Simulation summary

Calculations on TaCp adsorbed on Si-terminated TaSi2(10-12) precovered with 11.8 Si per nm² (A = 1.53 nm²) with rev-vdW-DF2 yield a shortest Ta-Si distance (adsorbate Ta, surface Si) of 2.55 angstrom, a shortest Ta_ads–Ta_surf distance of 3.42 angstrom, a longest Ta-C bond length in the adsorbate of 2.43 angstrom and a maximum C-C bond length within the adsorbate of 1.43 angstrom.